Computed values

Task: estimate the r2SCAN+rVV10 result for HgCd2Te2Se (Cmc21).
Answer: net spin moment 0.0 μ_B/atom

Task: estimate the r2SCAN result for CeYRh4 (F-43m).
Answer: net spin moment 0.0 μ_B/atom

Q: What does r2SCAN give for Mg2Cd3TeS4 (P1)?
A: The net spin moment is 0.0 μ_B/atom.

Task: estimate the r2SCAN+U result for Sr2CoTeO6 (P21/c).
Answer: net spin moment 0.0 μ_B/atom

Task: estimate the r2SCAN result for GdCuO2 (R-3m).
Answer: net spin moment 0.0 μ_B/atom

Task: estimate the r2SCAN+rVV10 result for Cs2MoS4 (Pnma).
Answer: net spin moment 0.0 μ_B/atom

Task: estimate the r2SCAN result for Zr2TlC (P63/mmc).
Answer: net spin moment 0.0 μ_B/atom

Q: What does r2SCAN+U give for Ti15VO24 (P1) (remark: the magnetic order is undecided)?
A: The net spin moment is 0.0 μ_B/atom.

Task: estimate the r2SCAN result for GdCo2Ni2B (Cmm2) (remark: the magnetic order is undecided).
Answer: net spin moment 0.8 μ_B/atom

Q: What does r2SCAN give for SrNb4O6 (P4/mmm)?
A: The net spin moment is 0.0 μ_B/atom.

Task: estimate the r2SCAN result for BaRh2Si9 (C2/c).
Answer: net spin moment 0.0 μ_B/atom

Q: What does PBEsol give for Cr5B3 (I4/mcm)?
A: The net spin moment is 0.0 μ_B/atom.

Task: estimate the r2SCAN+U result for ZnV3O7 (Pnma).
Answer: net spin moment 0.3 μ_B/atom

Task: estimate the r2SCAN result for Mg4TeSe2S (I-42m).
Answer: net spin moment 0.0 μ_B/atom

Q: What does r2SCAN give for TaMnP (Pnma)?
A: The net spin moment is 0.0 μ_B/atom.

Task: estimate the HSE06+D3 result for KAl2(PO4)2F·4H2O (Pba2).
Answer: net spin moment 0.0 μ_B/atom

Task: estimate the r2SCAN result for Sr2NiRh (R3m) (remark: the magnetic order is undecided).
Answer: net spin moment 0.0 μ_B/atom

Task: estimate the r2SCAN result for Ca3Pd6Bi5 (Immm).
Answer: net spin moment 0.0 μ_B/atom

Task: estimate the r2SCAN+rVV10 result for Ca2(O2)F2 (P-3m1).
Answer: net spin moment 0.0 μ_B/atom

Q: What does r2SCAN give for ScZr6N8 (Fm-3m)?
A: The net spin moment is 0.0 μ_B/atom.

Q: What does r2SCAN give for Nb2TcOs (Fm-3m)?
A: The net spin moment is 0.0 μ_B/atom.

Task: estimate the r2SCAN result for Ti6PtAu (Pm-3).
Answer: net spin moment 0.0 μ_B/atom

Q: What does r2SCAN give for U2PN2 (P-3m1)?
A: The net spin moment is 0.6 μ_B/atom.

Q: What does r2SCAN+rVV10 give for Cs2(N3)Cl (P4/mbm)?
A: The net spin moment is 0.0 μ_B/atom.

Q: What does r2SCAN give for Ca2Co2Rh3B4 (Fmmm)?
A: The net spin moment is 0.0 μ_B/atom.

Task: estimate the r2SCAN+rVV10 result for RaF2 (Fm-3m).
Answer: net spin moment 0.0 μ_B/atom

Q: What does r2SCAN give for Mg3HfNi8 (R3m)?
A: The net spin moment is 0.0 μ_B/atom.

Q: What does r2SCAN give for Cs3Te22 (I4/m)?
A: The net spin moment is 0.0 μ_B/atom.

Q: What does r2SCAN give for cubic perovskite CaNbO3 (Pm-3m)?
A: The net spin moment is 0.0 μ_B/atom.

Q: What does r2SCAN give for Zn2Co3O8 (P63mc) (remark: the magnetic order is undecided)?
A: The net spin moment is 0.2 μ_B/atom.

Task: estimate the r2SCAN result for Cr5SiB2 (I4/mcm).
Answer: net spin moment 0.0 μ_B/atom

Q: What does r2SCAN give for La2NiSnO6 (P21/c)?
A: The net spin moment is 0.0 μ_B/atom.